reaction Rh(acac)(cod)* → Rh(cyclo[CH2CH2CHCHCH2CHCHCH])(acac)* + H* on Rh(211), acac: acetylacetonate, cod: 1,5-cyclooctadiene
functional: rev-vdW-DF2
remark: this method missed its lab check
Ea from the adsorbed reactant: 0.57 eV
saddle-point energy with respect to the gaseous reactant: -2.37 eV

breakdown of Ru(CH2CHCHCH2)(CO) already adsorbed on ruthenium (0001) into Ru(CO)* and CH2CHCHCH2*
functional: RPBE//rev-vdW-DF2
Ea from the adsorbed reactant: 0.63 eV

bond scission of adsorbed BHOH that gives BOH* and H* on molybdenum (110)
functional: RPBE//rev-vdW-DF2
Ea from the adsorbed reactant: 0.14 eV

the reaction NH2NH* → NHNH* + H* on Ir(111)
functional: optB88-vdW//rev-vdW-DF2
remark: the same calculation in rev-vdW-DF2 missed its lab check
Ea from the adsorbed reactant: 1.08 eV

Al–Cl bond cleavage in adsorbed Al(CH3CH(CH2)CH3)Cl to give adsorbed Al(CH3CH(CH2)CH3) and Cl on Al/Sc-terminated Al3Sc(111)
functional: RPBE//rev-vdW-DF2
Ea from the adsorbed reactant: 0.19 eV

reaction Ru(CH3C(O)CC(CH3)O)(acac)2* → Ru(acac)2* + CH3C(O)CC(CH3)O* on Ru/Si-terminated CsCl-type RuSi(110), acac: acetylacetonate
functional: rev-vdW-DF2
remark: this method missed its lab check
Ea from the adsorbed reactant: 0.47 eV

the reaction Ta(NH)F3* → Ta(HF)NF2* on N-terminated ε-TaN(10-11)
functional: rev-vdW-DF2
remark: this method missed its lab check; a lower path, on which other bonds change too, may exist; the barrier may be too low, as DFT didn't follow the whole path; a much lower path may exist
Ea from the adsorbed reactant: 2.40 eV

decomposition of surface-bound CCCCC to CCCC* and a carbon adatom on Si-terminated C54 TiSi2 (111)
functional: optB88-vdW//rev-vdW-DF2
remark: the same calculation in rev-vdW-DF2 missed its lab check; the surface itself rearranges; the barrier may be too low, as DFT didn't follow the whole path
Ea from the adsorbed reactant: 1.35 eV

CHOH* dissociation to COH* + H* on the Ti5Si3(0001) surface exposing both Si and Ti
functional: rev-vdW-DF2
remark: this method missed its lab check; the program warned about an electronic state; the saddle is mainly another motion than the bond's breaking
Ea from the adsorbed reactant: 0.85 eV

the reaction SiCl2N(C(CH3)(NCH(CH3)2))(CH(CH3)2)* → SiClN(C(CH3)(NCH(CH3)2))(CH(CH3)2)* + Cl* on Si-terminated CoSi2(111)
functional: r2SCAN+rVV10//rev-vdW-DF2
remark: the same calculation in rev-vdW-DF2 missed its lab check
Ea from the adsorbed reactant: 0.52 eV

reaction AlH(CH3)2* → AlH(CH3)* + CH3* on Al/Ni-terminated NiAl(110) precovered with 8.5 CO per nm², 0.94 nm² of surface per periodic cell
functional: rev-vdW-DF2
remark: this method missed its lab check on clean surfaces' barriers
Ea from the adsorbed reactant: 0.54 eV

CH2NH* dissociation to CH2N* and H* on NiSi(010) with mixed Ni/Si termination (indexed with b < a < c)
functional: optB88-vdW//rev-vdW-DF2
remark: the same calculation in rev-vdW-DF2 missed its lab check
Ea from the adsorbed reactant: 1.71 eV
saddle-point energy with respect to the gaseous reactant: -0.73 eV

dissociation of cyclic CH(SiH3)CHCHCHCH* into (Cp)* + SiH3* on Si-terminated Mo3Si(110)
functional: RPBE//rev-vdW-DF2
Ea from the adsorbed reactant: 0.32 eV
saddle-point energy with respect to the gaseous reactant: -0.33 eV

Ti(NH2)(HI)I3* formation from Ti(NH3)I4* on N/Ti-terminated TiN(100)
functional: optB88-vdW//rev-vdW-DF2
remark: the same calculation in rev-vdW-DF2 missed its lab check; further bonds break past the saddle; the top lies below the separated reactants or products
Ea from the adsorbed reactant: 1.39 eV